According to r2SCAN meta-GGA, a neutral yttrium self-interstitial in Y2ZrPd9 (P4/mmm, No. 123) (24-atom cell) has a largest displacement magnitude among host-lattice atoms of 1.130 Å. According to HSE06 hybrid DFT, a (010) slab of ordered MgS0.2Se0.8 (Immm, No. 71) (5.4 Å film) has a calculated E_g of 3.35 eV.